Simulation summary

Calculations on a C atom (in C5H9O2; bonded to 2 O and C) of reacted tBuCOOH (split into C5H9O2 (on Hf) and H (on O)) on OH-terminated amorphous HfO$_2$ (6.7 OH nm⁻²) (θ = 0.84 nm⁻²) with r2SCAN+rVV10 (remark: one small patch, and a learned potential made the glass; other products may be lower) yield a bond length d(C-O) of 1.27 Å, a d_C-C of 1.52 Å and a height above the topmost non-hydrogen atom of the adsorbate-free surface of -0.6 Å.
Calculations on a Hf atom (bonded to 4 I, and to 4 W of the surface) of intact adsorbed HfI4 on bare W(110) slab (θ = 0.88 nm⁻²) with r2SCAN on r2SCAN+rVV10 geometries (remark: partly dissociated, with a bond stretched by over 18%) yield a ground-state q$_{Bader}$(Hf) of 1.36 e, a Bader atomic charge q(Hf) in the core-hole final state, hole charge counted of 0.81 e and a core-hole-induced increase in the adsorbate's Bader electron count (overestimates CT) of 1.37.
With rev-vdW-DF2, we obtain for the reaction CH3C(CH)CH3* → CH3C(CH)CH2* + H* on Cu(111) (remark: this method missed its lab check) a forward barrier E$_a$,fwd, referenced to the adsorbed reactant of 1.09 eV.
With r2SCAN+rVV10, we obtain for H$_2$O$_2$(ads) on β-Si$_3$N$_4$(0001), surface termination 6.0 NH$_2$/nm² + 6.0 NH/nm² (undissociated, 0.67 molecules/nm²) a sum of the net atomic Bader charges over the adsorbate of -0.13 e and a shift in the local vacuum level above the surface upon adsorption of 0.63 eV.
Calculations on the surface reaction CO(ads) → C(ads) + O(ads) on Ru(10$\bar{1}$5) with 14.8 preadsorbed O atoms per nm² (cell cross-section 1.35 nm^2) with harmonic transition-state theory on r2SCAN+rVV10//rev-vdW-DF2 (remark: the same calculation in rev-vdW-DF2 missed its lab check on clean surfaces' barriers; the barrier may be too high, as the path starts above the reactants' lowest state; the surface itself rearranges; the layer rearranges into a higher form than its reference, and a lower one may exist; the search may have missed a lower arrangement of the layer) yield a log10(k$_f$/s⁻¹) at 200 °C of -24.5, a log10(k$_f$/s⁻¹) at 300 °C of -18.2, a log10(k$_f$/s⁻¹) at 400 °C of -13.7 and a log10 of the reactive sticking coefficient at 300 °C, neglecting site blocking by the layer of -21.8.
With r2SCAN with spin–orbit coupling, we obtain for PtSbS in P2$_1$3 (relaxed using the r2SCAN functional) a resistivity–mean free path product, constant-λ approximation of 28.1 ×10⁻¹⁶ Ω m².
Calculations on a C atom (in C9H9O3Ru; bonded to 2 H, C and Ru; C-C 1.43 Å, C-Ru 2.18 Å) of the adsorbed product of the step Ru(dmbd)(CO)3 → C9H9O3Ru* + H* (Ru(dmbd)(CO)3 dissociates at a C-H bond of one of the diene's methyls; dmbd = 2,3-dimethylbutadiene) on bare Pt(111) slab (θ = 0.94 nm⁻²) with r2SCAN on r2SCAN+rVV10 geometries (remark: the program warned about the relaxation's electronic state; the product may have lower forms) yield a ground-state q$_{Bader}$(C) of -0.11 e.
With r2SCAN+rVV10 on rescaled rev-vdW-DF2 geometries, we obtain for Si/Ti-terminated C54-TiSi$_2$(131) with one Si atom 0.5 Å below the surface replaced by N (lattice parameters a < b < c) (remark: the same calculation in rev-vdW-DF2 missed its lab check on pure metals; metastable, as a structure with a displaced host atom lies lower) a N-on-Si defect formation energy E$_f$ (chemical potentials: gas-phase NH$_3$ − 3/2 H$_2$ for N, elemental solid for Si) of 1.14 eV and a segregation energy relative to the equivalent site 4.6 Å below the surface (negative if this site is favored) of -1.60 eV.